Simulation summary

compound; space group; method; result
tetrafluorobenzene; P2₁/c, No. 14; r²SCAN+D4; "density 1.85 g/cm³; energy above competing phases 322 meV/atom"
BaLa2Te3; P-3m1; r2SCAN; "density 5.97 g/cm³; energy above competing phases 16 meV/atom; cohesive energy 4.70 eV/atom; states at Fermi level 0.48 per eV per atom"
Sc2SnTe4; R-3m; vdW-DF3-opt2; "density 5.62 g/cm³; energy above competing phases 68 meV/atom"
SnCdCa; P6̄2m, No. 189; rev-vdW-DF2; "density 5.73 g/cm³; energy above competing phases 12 meV/atom; states at Fermi level 0.16 per eV per atom"